SCAN gives Ti3V2Ge3 [P63/mcm] (+1.6% axial strain in the [0001] direction) a N(E) within ~0.4 eV of EF of 0.684 states/eV per atom.
DFT (PBEsol) predicts that V6PN2 [P312] (remark: doubtful: the average over energy may be far from the value at the Fermi level itself, and can even change the other way) has a N(E) within ~0.4 eV of EF of 0.703 states/eV per atom.
DFT (PBE) gives W3TaS4Se4 [P3m1] a N(E) within ~0.4 eV of EF of 0.193 states/eV per atom.
DFT (PBEsol) gives Ni5Ge3 [C2/c] (-1% axial strain in the [001] direction) a N(E) within ~0.4 eV of EF of 0.525 states/eV per atom, a strain energy of 0.685 meV atom⁻¹ and a uniaxial normal stress (compression negative) of -1.750 GPa.
DFT (PBE) gives HfZrMn2Si2 [P-62m] a N(E) within ~0.4 eV of EF of 0.803 states/eV per atom, a spin polarization near the Fermi level of -26.61 % and a maximum atom-resolved spin moment of 1.947 Bohr magnetons.
DFT (PBEsol) predicts that VTa2NbO8 [Pm] (remark: doubtful: the average over energy may be far from the value at the Fermi level itself, and can even change the other way) has a N(E) within ~0.4 eV of EF of 0.437 states/eV per atom.
DFT (r2SCAN) predicts that Co4NiSi10 [R-3m] (+0.8% equibiaxial strain in (10-10)) has a N(E) within ~0.4 eV of EF of 0.265 states/eV per atom, a strain energy of 1.625 meV atom⁻¹ and a ⟨σ∥⟩ (tension positive) of 2.505 GPa.
DFT (PBEsol) predicts that Mn3Ni6InGa2 [P-3m1] (+2.4% biaxial strain in the (0001) plane) has a N(E) within ~0.4 eV of EF of 0.698 states/eV per atom, a spin polarization near the Fermi level of -28.54 % and a maximum atom-resolved spin moment of 3.499 Bohr magnetons.
PBE+rVV10L predicts that HfTa3O8 [Pmmm] has a N(E) within ~0.4 eV of EF of 0.387 states/eV per atom.
DFT (PBE) predicts that TaMo3As4 [Cmc21] ([001], [010] shear strain component = +2.25%) has a N(E) within ~0.4 eV of EF of 0.611 states/eV per atom, a strain energy of 3.272 meV atom⁻¹ and a shear stress component of 2.765 GPa.
DFT (LDA) gives Cu2CoSnSe4 [Fmm2] (+2.25% shear strain between [100] and [010]) a N(E) within ~0.4 eV of EF of 0.603 states/eV per atom, a maximum atom-resolved spin moment of 1.261 Bohr magnetons, a strain energy of 0.341 meV atom⁻¹ and a shear stress component of 0.233 GPa.
DFT (PBE) gives TaMo2Cu2Al6 [Cm] (-0.8% equibiaxial strain in (001)) a N(E) within ~0.4 eV of EF of 0.480 states/eV per atom, a strain energy of 1.327 meV atom⁻¹ and a ⟨σ∥⟩ (tension positive) of -1.647 GPa.
DFT (PBE) gives lacunar spinel Mo4AlS8 [F-43m] (+1.5% equibiaxial strain in (001)) (remark: doubtful: the average over energy may be far from the value at the Fermi level itself, and can even change the other way) a N(E) within ~0.4 eV of EF of 0.372 states/eV per atom.
AM05 predicts that Ni9Al3C [P4/mmm] has a N(E) within ~0.4 eV of EF of 0.649 states/eV per atom.
DFT (r2SCAN) gives ZrFeH2 [Cmcm] a N(E) within ~0.4 eV of EF of 0.341 states/eV per atom and a maximum atom-resolved spin moment of 2.133 Bohr magnetons.
PW91 gives cubic dititanium carbide (+0.8% equibiaxial strain in (110)) a N(E) within ~0.4 eV of EF of 0.539 states/eV per atom.
DFT (LDA) predicts that Zr2Sn2SSe7 [Cm] (-4.5% equibiaxial strain in (100)) has a N(E) within ~0.4 eV of EF of 0.228 states/eV per atom.
DFT (r2SCAN) predicts that Ta2NbCo9 [P4/mmm] has a N(E) within ~0.4 eV of EF of 0.975 states/eV per atom.
PBE+D3(BJ) gives W2V2S3Se5 [P3m1] (cell parameters taken from W2Mo2S3Se5) a N(E) within ~0.4 eV of EF of 0.291 states/eV per atom, a spin polarization near the Fermi level of -19.98 % and a maximum atom-resolved spin moment of 0.780 Bohr magnetons.
vdW-DF-cx predicts that Hf3Ta3BC5 [Cm] has a N(E) within ~0.4 eV of EF of 0.268 states/eV per atom.
DFT (PBEsol) gives Li18Sn5Si3 [P3m1] a N(E) within ~0.4 eV of EF of 0.222 states/eV per atom.
DFT (PBEsol) gives Pt8GeSi7 [Cm] a N(E) within ~0.4 eV of EF of 0.251 states/eV per atom.
PBE+D3(BJ) gives MoSTe [P3m1] (+0.8% equibiaxial strain in (0001)) a N(E) within ~0.4 eV of EF of 0.110 states/eV per atom, a strain energy of 1.505 meV atom⁻¹ and a ⟨σ∥⟩ (tension positive) of 1.633 GPa.
DFT (PBE) gives KW3O9 [P6mm] (uniaxial [0001] strain of +2.4%, laterally clamped) a N(E) within ~0.4 eV of EF of 0.131 states/eV per atom, a strain energy of 12.21 meV atom⁻¹ and a uniaxial normal stress (compression negative) of 11.31 GPa.